Relaxed structures from a DFT study of SiH3SiH2 adsorbed on Ni-terminated δ-Ni2Si(100) (axes b < a < c) precovered with 2.9 CH2CHCH2 per nm²

They can include metastable forms and reference structures, such as a clean host or a free molecule. Learned potentials proposed many of the starting structures, and made any amorphous part.

A slab (C9H20Ni48Si26), relaxed in rev-vdW-DF2 with the first 32 atoms held:
103
Lattice="10.2355 0 0 -0.551 10.2207 0 0 0 25" pbc="T T F"
Ni 0.311 1.679 6
Ni 7.85 4.234 6
Ni 5.154 6.789 6
Ni 2.457 9.344 6
Ni 4.737 0.949 6.646
Ni 2.041 3.504 6.646
Ni 9.58 6.059 6.646
Ni 6.883 8.614 6.646
Si 9.008 0.055 6.872
Si 6.311 2.61 6.872
Si 3.615 5.165 6.872
Si 0.918 7.72 6.872
Si 2.542 1.332 7.232
Si -0.155 3.887 7.232
Si 7.384 6.443 7.232
Si 4.687 8.998 7.232
Ni 8.507 2.226 7.459
Ni 5.81 4.782 7.459
Ni 3.114 7.337 7.459
Ni 0.417 9.892 7.459
Ni 6.777 0.401 8.104
Ni 4.081 2.956 8.104
Ni 1.384 5.511 8.104
Ni 8.923 8.067 8.104
Ni 0.762 2.154 8.508
Ni 8.3 4.709 8.508
Ni 5.604 7.264 8.508
Ni 2.907 9.819 8.508
Ni 9.268 0.329 9.154
Ni 6.571 2.884 9.154
Ni 3.874 5.439 9.154
Ni 1.178 7.994 9.154
Si 4.972 1.209 9.28
Si 2.289 3.764 9.323
Si 9.823 6.339 9.345
Si 7.149 8.872 9.342
Si 8.759 2.5 9.728
Si 3.377 7.588 9.745
Si 6.063 5.05 9.754
Si 0.643 10.144 9.794
Ni 0.097 4.167 9.924
Ni 4.947 9.256 9.911
Ni 2.747 1.564 9.98
Ni 7.62 6.701 10
Ni 4.473 3.404 10.483
Ni 7.283 0.834 10.574
Ni 1.831 6.003 10.596
Ni 9.335 8.531 10.588
Ni 7.912 4.243 11.039
Ni 2.53 9.316 11.021
Ni 0.256 1.771 11.055
Ni 5.176 6.809 11.076
Ni 4.702 0.929 11.502
Ni 2.012 3.492 11.569
Ni 9.538 6.066 11.594
Ni 6.894 8.595 11.602
Si 6.312 2.556 11.812
Si 3.579 5.139 11.996
Si 0.894 7.691 12.006
Si 8.957 0.045 12.161
Ni 5.795 4.71 12.248
Si 4.701 8.999 12.232
Ni 0.434 9.926 12.199
Si -0.145 3.912 12.265
Si 2.573 1.373 12.385
Si 7.347 6.402 12.427
Ni 3.12 7.329 12.514
Ni 8.517 2.264 12.605
Ni 4.108 2.99 12.843
Ni 6.739 0.451 12.951
Ni 1.388 5.519 12.985
Ni 9.028 8.143 12.985
H 8.676 2.885 14.038
C 2.151 0.5 14.126
H 0.836 9.897 14.089
H 3.119 0.005 14.313
Si 5.601 3.692 14.345
H 4.183 2.812 14.434
C 7.421 6.511 14.419
H 6.384 0.443 14.467
Si 7.24 2.005 14.538
C 3.225 7.114 14.525
H 4.081 6.456 14.719
H 6.495 7.02 14.732
H 7.437 5.481 14.803
C 1.919 6.554 14.805
C 8.659 7.229 14.795
H 3.375 8.131 14.908
C 1.6 5.192 14.975
H 9.519 6.594 15.013
H 1.133 7.291 14.995
C 8.752 8.597 15.007
H 2.397 4.453 15.085
H 7.849 9.209 15.082
C 1.787 1.465 15.191
H 9.941 1.081 15.317
H 0.645 4.919 15.431
H 5.36 4.582 15.537
H 9.655 9.014 15.458
H 2.614 2.068 15.578
C 0.558 1.653 15.683
H 7.788 1.704 15.902
H 0.361 2.387 16.466

A slab (C9H20Ni48Si26), relaxed in rev-vdW-DF2 with the first 32 atoms held:
103
Lattice="10.2355 0 0 -0.551 10.2207 0 0 0 25" pbc="T T F"
Ni 0.311 1.679 6
Ni 7.85 4.234 6
Ni 5.154 6.789 6
Ni 2.457 9.344 6
Ni 4.737 0.949 6.646
Ni 2.041 3.504 6.646
Ni 9.58 6.059 6.646
Ni 6.883 8.614 6.646
Si 9.008 0.055 6.872
Si 6.311 2.61 6.872
Si 3.615 5.165 6.872
Si 0.918 7.72 6.872
Si 2.542 1.332 7.232
Si -0.155 3.887 7.232
Si 7.384 6.443 7.232
Si 4.687 8.998 7.232
Ni 8.507 2.226 7.459
Ni 5.81 4.782 7.459
Ni 3.114 7.337 7.459
Ni 0.417 9.892 7.459
Ni 6.777 0.401 8.104
Ni 4.081 2.956 8.104
Ni 1.384 5.511 8.104
Ni 8.923 8.067 8.104
Ni 0.762 2.154 8.508
Ni 8.3 4.709 8.508
Ni 5.604 7.264 8.508
Ni 2.907 9.819 8.508
Ni 9.268 0.329 9.154
Ni 6.571 2.884 9.154
Ni 3.874 5.439 9.154
Ni 1.178 7.994 9.154
Si 4.972 1.212 9.274
Si 2.292 3.765 9.329
Si 9.841 6.333 9.322
Si 7.145 8.887 9.319
Si 8.773 2.491 9.734
Si 3.368 7.596 9.747
Si 6.065 5.05 9.751
Si 0.635 10.135 9.804
Ni 0.103 4.157 9.933
Ni 7.636 6.713 9.917
Ni 4.938 9.258 9.908
Ni 2.75 1.565 9.965
Ni 4.487 3.422 10.495
Ni 7.271 0.854 10.573
Ni 1.851 5.998 10.601
Ni 9.335 8.532 10.638
Ni 7.912 4.231 11.026
Ni 2.473 9.317 11.045
Ni 0.273 1.711 11.084
Ni 5.168 6.806 11.058
Ni 4.689 0.931 11.495
Ni 2.018 3.47 11.578
Ni 9.561 6.052 11.555
Ni 6.865 8.613 11.562
Si 6.294 2.568 11.82
Si 3.587 5.121 12.004
Si 0.877 7.661 12.035
Si 8.925 0.02 12.16
Si 7.361 6.415 12.228
Si 4.671 9.01 12.221
Si -0.132 3.891 12.267
Ni 5.822 4.742 12.287
Ni 0.363 9.846 12.328
Si 2.56 1.337 12.369
Ni 3.132 7.322 12.502
Ni 8.506 2.252 12.579
Ni 4.124 2.989 12.861
Ni 6.716 0.451 12.952
Ni 1.39 5.511 12.987
Ni 8.851 8.006 13.121
H 8.662 2.907 13.993
C 2.196 0.459 14.119
H 0.85 9.879 14.128
H 2.596 10.145 14.263
Si 5.636 3.735 14.361
H 6.382 0.45 14.475
Si 7.24 2.012 14.529
H 4.201 2.884 14.465
C 7.75 6.737 14.492
C 3.365 7.132 14.502
H 7.84 5.65 14.587
H 4.195 6.437 14.673
H 6.739 7.12 14.672
C 2.038 6.628 14.776
H 1.29 7.407 14.949
H 3.562 8.136 14.898
C 1.648 5.286 14.978
C 8.848 7.486 15.05
H 10.041 1.472 15.142
H 2.405 4.511 15.117
C 8.818 8.877 15.109
H 7.866 9.411 15.075
C 1.923 1.433 15.208
H 0.683 5.082 15.449
H 9.736 6.938 15.364
H 9.659 9.422 15.536
C 0.716 1.841 15.614
H 5.439 4.611 15.574
H 2.816 1.846 15.689
H 7.838 1.704 15.872
H 0.599 2.565 16.421

A slab (C9H20Ni48Si26), relaxed in rev-vdW-DF2 with the first 32 atoms held:
103
Lattice="10.2355 0 0 -0.551 10.2207 0 0 0 25" pbc="T T F"
Ni 0.311 1.679 6
Ni 7.85 4.234 6
Ni 5.154 6.789 6
Ni 2.457 9.344 6
Ni 4.737 0.949 6.646
Ni 2.041 3.504 6.646
Ni 9.58 6.059 6.646
Ni 6.883 8.614 6.646
Si 9.008 0.055 6.872
Si 6.311 2.61 6.872
Si 3.615 5.165 6.872
Si 0.918 7.72 6.872
Si 2.542 1.332 7.232
Si -0.155 3.887 7.232
Si 7.384 6.443 7.232
Si 4.687 8.998 7.232
Ni 8.507 2.226 7.459
Ni 5.81 4.782 7.459
Ni 3.114 7.337 7.459
Ni 0.417 9.892 7.459
Ni 6.777 0.401 8.104
Ni 4.081 2.956 8.104
Ni 1.384 5.511 8.104
Ni 8.923 8.067 8.104
Ni 0.762 2.154 8.508
Ni 8.3 4.709 8.508
Ni 5.604 7.264 8.508
Ni 2.907 9.819 8.508
Ni 9.268 0.329 9.154
Ni 6.571 2.884 9.154
Ni 3.874 5.439 9.154
Ni 1.178 7.994 9.154
Si 4.995 1.224 9.329
Si 2.302 3.784 9.344
Si 9.836 6.335 9.321
Si 7.151 8.883 9.328
Si 3.364 7.604 9.722
Si 8.762 2.477 9.751
Si 6.035 5.046 9.768
Si 0.66 10.142 9.754
Ni 2.764 1.575 9.914
Ni 0.107 4.146 9.918
Ni 7.631 6.703 9.945
Ni 4.947 9.266 9.905
Ni 4.449 3.359 10.539
Ni 7.263 0.847 10.621
Ni 1.846 6.047 10.622
Ni 9.414 8.569 10.648
Ni 7.861 4.212 11.035
Ni 2.477 9.319 10.993
Ni 0.262 1.602 11.103
Ni 5.11 6.873 11.065
Ni 9.509 6.028 11.547
Ni 4.724 0.891 11.567
Ni 2.003 3.422 11.593
Ni 6.9 8.575 11.557
Si 6.259 2.543 11.98
Si 3.531 5.21 12.045
Ni 5.716 4.729 12.102
Si 0.826 7.623 12.108
Si 8.48 10.191 12.144
Si 2.559 1.272 12.209
Si 9.969 3.845 12.175
Si 4.713 8.967 12.221
Si 7.316 6.376 12.304
Ni 8.446 2.176 12.542
Ni 3.058 7.417 12.636
Ni 0.541 9.836 12.595
Ni 1.289 5.408 12.924
Ni 6.771 0.339 13.011
Ni 4.046 2.952 13.004
Ni 8.906 8.053 13.008
Si 1.994 3.6 14.047
H 5.065 2.898 14.306
C 7.141 6.122 14.252
C 1.509 9.74 14.444
H 1.452 5.141 14.49
H 7.759 5.258 14.537
H 2.835 0.285 14.586
C 8.169 2.219 14.555
H 6.104 5.988 14.591
C 3.351 7.981 14.635
C 2.01 8.389 14.608
H 1.033 2.65 14.696
C 7.732 7.423 14.671
C 7.773 0.855 14.831
H 7.417 2.986 14.778
H 1.268 7.619 14.822
H 7.03 8.244 14.815
H 4.119 8.742 14.78
H 9.174 2.485 14.904
H 8.596 0.148 14.99
C 6.461 0.377 15.019
H 3.579 6.99 15.039
C 9.066 7.596 15.02
H 9.7 6.713 15.141
H 0.62 9.961 15.052
H 5.641 1.076 15.194
Si 3.945 3.463 15.308
H 9.38 8.499 15.547
H 5.787 9.62 15.488
H 4.575 4.709 15.839
H 3.906 2.416 16.373

A slab (C9H20Ni48Si26), relaxed in rev-vdW-DF2 with the first 32 atoms held:
103
Lattice="10.2355 0 0 -0.551 10.2207 0 0 0 25" pbc="T T F"
Ni 0.311 1.679 6
Ni 7.85 4.234 6
Ni 5.154 6.789 6
Ni 2.457 9.344 6
Ni 4.737 0.949 6.646
Ni 2.041 3.504 6.646
Ni 9.58 6.059 6.646
Ni 6.883 8.614 6.646
Si 9.008 0.055 6.872
Si 6.311 2.61 6.872
Si 3.615 5.165 6.872
Si 0.918 7.72 6.872
Si 2.542 1.332 7.232
Si -0.155 3.887 7.232
Si 7.384 6.443 7.232
Si 4.687 8.998 7.232
Ni 8.507 2.226 7.459
Ni 5.81 4.782 7.459
Ni 3.114 7.337 7.459
Ni 0.417 9.892 7.459
Ni 6.777 0.401 8.104
Ni 4.081 2.956 8.104
Ni 1.384 5.511 8.104
Ni 8.923 8.067 8.104
Ni 0.762 2.154 8.508
Ni 8.3 4.709 8.508
Ni 5.604 7.264 8.508
Ni 2.907 9.819 8.508
Ni 9.268 0.329 9.154
Ni 6.571 2.884 9.154
Ni 3.874 5.439 9.154
Ni 1.178 7.994 9.154
Si 9.832 6.332 9.281
Si 7.133 8.89 9.299
Si 4.981 1.227 9.376
Si 2.31 3.756 9.358
Si 8.759 2.498 9.715
Si 3.361 7.589 9.734
Si 6.06 5.037 9.759
Si 0.672 10.156 9.773
Ni 0.099 4.158 9.897
Ni 7.612 6.701 9.907
Ni 4.932 9.261 9.93
Ni 2.782 1.573 10.043
Ni 9.356 8.516 10.53
Ni 7.226 0.919 10.582
Ni 4.557 3.431 10.609
Ni 1.834 5.97 10.6
Ni 0.3 1.77 11.018
Ni 2.518 9.302 11.048
Ni 7.863 4.167 11.081
Ni 5.084 6.752 11.078
Ni 9.538 6.036 11.499
Ni 6.793 8.553 11.532
Ni 4.724 0.925 11.65
Ni 2.032 3.502 11.612
Si 8.987 0.052 11.857
Si 3.583 5.133 12.032
Si 0.864 7.683 11.957
Si 6.298 2.543 12.062
Si -0.174 3.873 12.201
Si 7.372 6.389 12.197
Si 4.599 8.961 12.239
Ni 0.397 9.882 12.208
Si 2.578 1.398 12.446
Ni 5.832 4.758 12.489
Ni 8.523 2.215 12.625
Ni 3.033 7.269 12.58
Ni 8.86 8.037 12.879
Ni 6.838 0.314 12.98
Ni 4.122 3.034 13.015
Ni 1.249 5.519 12.998
Si 6.986 8.67 13.947
H 0.389 10.095 13.977
C 1.789 0.644 14.077
H 8.876 2.564 14.132
H 8.566 8.391 14.432
H 1.252 1.493 14.534
C 5.869 4.698 14.512
H 3.128 9.809 14.521
C 2.629 6.782 14.607
Si 8.104 1.126 14.663
C 5.187 3.453 14.806
H 6.935 4.701 14.77
H 5.36 5.619 14.822
C 1.244 6.434 14.826
C 0.7 5.136 14.924
H 3.379 6.05 14.912
H 0.541 7.274 14.877
H 2.885 7.807 14.894
C 2.801 0.04 14.998
H 5.823 2.581 14.971
C 3.811 3.276 15.015
H 6.248 7.837 14.953
H 9.867 5.048 15.134
H 3.179 4.148 15.164
H 1.302 4.275 15.22
H 9.311 0.511 15.301
H 3.473 2.353 15.485
H 7.366 1.733 15.82
C 2.709 0.041 16.332
H 1.859 0.495 16.849
H 2.937 9.815 16.953

A slab (C9H15Ni48Si24), relaxed in rev-vdW-DF2 with the first 32 atoms held:
96
Lattice="10.2355 0 0 -0.551 10.2207 0 0 0 25" pbc="T T F"
Ni 0.311 1.679 6
Ni 7.85 4.234 6
Ni 5.154 6.789 6
Ni 2.457 9.344 6
Ni 4.737 0.949 6.646
Ni 2.041 3.504 6.646
Ni 9.58 6.059 6.646
Ni 6.883 8.614 6.646
Si 9.008 0.055 6.872
Si 6.311 2.61 6.872
Si 3.615 5.165 6.872
Si 0.918 7.72 6.872
Si 2.542 1.332 7.232
Si -0.155 3.887 7.232
Si 7.384 6.443 7.232
Si 4.687 8.998 7.232
Ni 8.507 2.226 7.459
Ni 5.81 4.782 7.459
Ni 3.114 7.337 7.459
Ni 0.417 9.892 7.459
Ni 6.777 0.401 8.104
Ni 4.081 2.956 8.104
Ni 1.384 5.511 8.104
Ni 8.923 8.067 8.104
Ni 0.762 2.154 8.508
Ni 8.3 4.709 8.508
Ni 5.604 7.264 8.508
Ni 2.907 9.819 8.508
Ni 9.268 0.329 9.154
Ni 6.571 2.884 9.154
Ni 3.874 5.439 9.154
Ni 1.178 7.994 9.154
Si 2.308 3.757 9.35
Si 9.829 6.338 9.298
Si 7.135 8.888 9.339
Si 4.989 1.221 9.374
Si 3.354 7.583 9.742
Si 8.751 2.473 9.776
Si 6.054 5.047 9.756
Si 0.666 10.153 9.788
Ni 0.096 4.152 9.894
Ni 7.617 6.702 9.919
Ni 4.919 9.245 9.935
Ni 2.784 1.579 10.011
Ni 7.211 0.826 10.511
Ni 9.329 8.571 10.522
Ni 4.567 3.43 10.607
Ni 1.827 5.966 10.604
Ni 0.398 1.769 11.017
Ni 7.856 4.268 11.037
Ni 5.093 6.772 11.078
Ni 2.506 9.287 11.054
Ni 9.556 6.018 11.512
Ni 4.646 0.916 11.625
Ni 2.062 3.525 11.609
Ni 6.812 8.559 11.571
Si 6.285 2.521 12.03
Si 3.607 5.142 12.03
Si 0.853 7.691 11.969
Ni 8.511 2.187 12.191
Si -0.152 3.862 12.213
Si 7.373 6.426 12.237
Ni 0.366 9.884 12.228
Si 8.346 10.181 12.204
Si 4.627 8.959 12.262
Si 2.536 1.416 12.454
Ni 5.846 4.761 12.476
Ni 3.035 7.274 12.566
Ni 6.718 0.36 12.848
Ni 8.893 8.006 12.833
Ni 4.146 3.019 13.014
Ni 1.269 5.522 13.014
H 0.327 10.147 13.981
C 1.74 0.684 14.094
H 1.204 1.537 14.548
C 5.989 4.703 14.49
H 3.027 9.773 14.538
C 2.641 6.737 14.584
H 7.061 4.747 14.717
H 6.057 2.568 14.845
C 5.371 3.42 14.76
H 5.447 5.59 14.843
C 0.775 5.06 14.945
H 3.401 6.008 14.874
C 1.269 6.377 14.853
H 0.553 7.204 14.945
H 2.903 7.766 14.858
C 2.725 0.048 15.018
C 4.012 3.186 15.035
H 1.43 4.222 15.191
H 9.956 4.916 15.187
H 3.37 4.037 15.27
H 3.726 2.237 15.487
C 2.641 0.057 16.353
H 1.817 0.553 16.874
H 2.85 9.797 16.971
